Q: What does r2SCAN+rVV10 give for the reaction Hf-O + CH3OH → Hf-OCH3 + H-O of one molecule with one Hf-O bond in HfO2 in the amorphous state (at one 2.25 Å bond picked for a low product, with the attacked Hf bonded to 6 O, and the leaving O to 3 Hf at angles of 106° and 140° to the bond, before the molecule comes) (remark: a learned potential made the glass)?
A: The atoms-in-molecules (AIM) charge on the Hf undergoing attack is 2.63 e and the net atomic charge of the leaving O from Bader analysis is -1.28 e.

Q: What does r2SCAN+rVV10 give for the reaction Hf-O + H2 → Hf-H + H-O of one molecule with one Hf-O bond in HfSiO4 in the amorphous state (at one 2.07 Å bond picked as typical, with the attacked Hf bonded to 6 O, and the leaving O to 1 Si and 2 Hf at angles of 100° and 141° to the bond, at the transition state) (remark: a learned potential made the glass; the attacked bond doesn't fully break)?
A: The atoms-in-molecules (AIM) charge on the Hf undergoing attack is 2.57 e, the net atomic charge of the leaving O from Bader analysis is -1.40 e, the partial charge (Bader) on the attacking H of the molecule is -0.50 e and the Bader effective charge of the H atom that undergoes transfer is 0.66 e.

Q: What does r2SCAN+rVV10 give for the reaction Hf-O + H2O → Hf-OH + H-O of one molecule with one Hf-O bond in amorphous Hf2Si2O5N2 (at one 1.89 Å bond picked as typical, with the attacked Hf bonded to 3 O and 2 N, and the leaving O to 1 Si and 1 Hf at an angle of 157° to the bond, before the molecule comes) (remark: a learned potential made the glass)?
A: The atoms-in-molecules (AIM) charge on the Hf undergoing attack is 2.54 e and the net atomic charge of the leaving O from Bader analysis is -1.45 e.

Q: What does r2SCAN+rVV10 give for the reaction Hf-O + HF → Hf-F + H-O of one molecule with one Hf-O bond in HfAl2O5 in the amorphous state (at one 2.23 Å bond picked as typical, with the attacked Hf bonded to 5 O, and the leaving O to 1 Al and 2 Hf at angles of 100° and 140° to the bond, in the product) (remark: a learned potential made the glass; other bonds change too; the molecule falls apart with no barrier)?
A: The atoms-in-molecules (AIM) charge on the Hf undergoing attack is 2.62 e, the net atomic charge of the leaving O from Bader analysis is -1.48 e, the net Bader charge on the reacting molecule's F is -0.75 e and the Bader effective charge of the H atom that undergoes transfer is 0.69 e.